DFT results

Q: What does r2SCAN+rVV10//rev-vdW-DF2 give for the elementary step HCHO* + * → HCO* + H* on Mo(321) (remark: not checked against measurements)?
A: The energy of reaction with all species adsorbed separately is -0.45 eV.

Task: estimate the rev-vdW-DF2 result for the reaction Ru(C6H6)* + O* → Ru* + cyclo[CH(O)CHCHCHCHCH]* on Ru(0001) (remark: this method puts whole depositions too far uphill).
Answer: energy of reaction with all species adsorbed separately 0.93 eV